Calculated properties

| Compound | Space group | System | Method | Result |
|---|---|---|---|---|
| Zr3TiO8 | I-42m | interstitial Cu | the study of a defect (r2SCAN, against HSE06's band edges, with one trapped carrier's self-interaction removed) | E_f(defect) at EF = (EV + EC)/2 for the most favorable chemical potentials 2.48 eV; E_f(Cu_i) at EF = E_VBM + Eg/2 with μ_Cu at its elemental value 2.48 eV |
| Zn6VO4(PO4)3 | P1 | In on V's site | the study of a defect (r2SCAN, against HSE06's band edges) | E_f(defect) at EF = (EV + EC)/2 for the most favorable chemical potentials 3.73 eV |
| stannite-type copper zinc tin sulphide | - | H interstitial | the study of a defect (r2SCAN, against HSE06's band edges) | E_f(defect) at EF = (EV + EC)/2 for the most favorable chemical potentials 1.55 eV |
| AgMg2GaTe4 (silver magnesium gallium telluride) | I-42m, tetragonal | substitutional Co impurity at the Ga site | the study of a defect (r2SCAN+rVV10, against HSE06's band edges) | E_f(defect) at EF = (EV + EC)/2 for the most favorable chemical potentials 0.68 eV |
| Cd2SnSiAs4 | I-4, tetragonal | substitutional Bi impurity at the Sn site | the study of a defect (r2SCAN+rVV10, against HSE06's band edges) | E_f(defect) at EF = (EV + EC)/2 for the most favorable chemical potentials 0.88 eV |
| Bi4Si3O12 | I-43d | interstitial Cu | the study of a defect (r2SCAN, against HSE06's band edges) | E_f(defect) at EF = (EV + EC)/2 for the most favorable chemical potentials 1.69 eV; E_f(Cu_i) at EF = E_VBM + Eg/2 with μ_Cu at its elemental value 1.69 eV |
| Ca4Bi2O | I4/mmm | interstitial Cl | the study of a defect (r2SCAN+rVV10, against HSE06's band edges) | E_f(defect) at EF = (EV + EC)/2 for the most favorable chemical potentials 2.18 eV; midgap interstitial formation energy E_form relative to the elemental phase -1.14 eV |
| Be2SnSiAs4 | I-4, tetragonal | substitutional Ge impurity at the As site | the study of a defect (r2SCAN, against HSE06's band edges) | E_f(defect) at EF = (EV + EC)/2 for the most favorable chemical potentials 0.77 eV |
| MgSnAsP | I212121 | interstitial Li | the study of a defect (r2SCAN+rVV10, against HSE06's band edges) | E_f(defect) at EF = (EV + EC)/2 for the most favorable chemical potentials 0.38 eV; midgap interstitial formation energy E_form relative to the elemental phase -0.89 eV |
| MgAs2 (magnesium arsenide) | I4122, tetragonal | substitutional Ge impurity at the As site | the study of a defect (r2SCAN, against HSE06's band edges) | E_f(defect) at EF = (EV + EC)/2 for the most favorable chemical potentials 1.36 eV |
| ZnO | F-43m | Ni on Zn's site | the study of a defect (r2SCAN, against HSE06's band edges) | E_f(defect) at EF = (EV + EC)/2 for the most favorable chemical potentials 0.51 eV |
| Sr4Ti3O10 (strontium titanium oxide) | I4/mmm, tetragonal | substitutional Rh impurity at the Ti site | the study of a defect (r2SCAN, against HSE06's band edges) | E_f(defect) at EF = (EV + EC)/2 for the most favorable chemical potentials -0.24 eV |
| ZrO2 | Pca21 | Ni on Zr's site | the study of a defect (r2SCAN, against HSE06's band edges) | E_f(defect) at EF = (EV + EC)/2 for the most favorable chemical potentials 0.68 eV |
| chalcopyrite cadmium germanium diarsenide | - | Cu interstitial | the study of a defect (r2SCAN, against HSE06's band edges) | E_f(defect) at EF = (EV + EC)/2 for the most favorable chemical potentials 0.95 eV; midgap interstitial formation energy E_form relative to the elemental phase 0.95 eV |
| AgCuHgGeTe4 | I-4, tetragonal | F interstitial | the study of a defect (r2SCAN, against HSE06's band edges) | E_f(defect) at EF = (EV + EC)/2 for the most favorable chemical potentials 1.21 eV; midgap interstitial formation energy E_form relative to the elemental phase -2.06 eV |
| moly disulfide (MoS2) | P63/mmc, hexagonal | substitutional vanadium impurity at the Mo site | the study of a defect (r2SCAN+rVV10, against HSE06's band edges) | E_f(defect) at EF = (EV + EC)/2 for the most favorable chemical potentials -0.26 eV |
| Sb4Se3S3 | Pmc21, orthorhombic | Al interstitial | the study of a defect (r2SCAN+rVV10, against HSE06's band edges) | E_f(defect) at EF = (EV + EC)/2 for the most favorable chemical potentials 0.96 eV; midgap interstitial formation energy E_form relative to the elemental phase -1.45 eV |
| Ga2BiP (gallium bismuth phosphide) | I-42d, tetragonal | substitutional Cr impurity at the Ga site | the study of a defect (r2SCAN, against HSE06's band edges) | E_f(defect) at EF = (EV + EC)/2 for the most favorable chemical potentials 1.34 eV |
| Sb3AsTe6 | P21/m, monoclinic | K interstitial | the study of a defect (r2SCAN+rVV10, against HSE06's band edges) | E_f(defect) at EF = (EV + EC)/2 for the most favorable chemical potentials 0.94 eV; midgap interstitial formation energy E_form relative to the elemental phase -1.20 eV |
| NiSi64 (nickel silicide) | R-3m, rhombohedral | C interstitial | the study of a defect (r2SCAN, against HSE06's band edges) | E_f(defect) at EF = (EV + EC)/2 for the most favorable chemical potentials 3.45 eV; midgap interstitial formation energy E_form relative to the elemental phase 2.85 eV |
| In8SbAs7 | F-43m, cubic | substitutional La impurity at the In site | the study of a defect (r2SCAN+rVV10, against HSE06's band edges) | E_f(defect) at EF = (EV + EC)/2 for the most favorable chemical potentials 1.95 eV |
| MgBe2S3 (magnesium beryllium sulfide) | Cc, monoclinic | substitutional As impurity at the S site | the study of a defect (r2SCAN, against HSE06's band edges) | E_f(defect) at EF = (EV + EC)/2 for the most favorable chemical potentials 1.23 eV |
| MgB9N | R-3m, rhombohedral | substitutional Cu impurity at the Mg site | the study of a defect (r2SCAN, against HSE06's band edges, with one trapped carrier's self-interaction removed) | E_f(defect) at EF = (EV + EC)/2 for the most favorable chemical potentials 0.63 eV; formation energy of the defect on its preferred site (Fermi level at midgap, most favourable chemical potentials) 0.63 eV |
| rhombohedral perovskite BiAlO3 | - | Pd interstitial | the study of a defect (r2SCAN, against HSE06's band edges) | E_f(defect) at EF = (EV + EC)/2 for the most favorable chemical potentials 3.64 eV; midgap interstitial formation energy E_form relative to the elemental phase 3.64 eV |